Formula  Symmetry  Method  Result
orthorhombic LaBiS<sub>3</sub>  #62  DFT-PBE  density 5.78 g/cc; cohesion energy 4.45 eV per atom
trigonal Li<sub>4</sub>Co<sub>3</sub>CrO<sub>8</sub>  #164  r2SCAN+U  density 4.86 g/cc; energy above the lowest-energy combination of other phases 32 meV per atom
tetragonal KNi<sub>4</sub>Al<sub>2</sub>As<sub>2</sub>  #139  DFT-r2SCAN  density 5.45 g/cc; cohesion energy 4.09 eV per atom; total density of states (TDOS) at E<sub>F</sub> 0.652 per eV per atom
ScNiSi  P63/mmc  DFT-r2SCAN  density 4.90 g/cc; cohesion energy 5.27 eV per atom; total density of states (TDOS) at E<sub>F</sub> 0.46 per eV per atom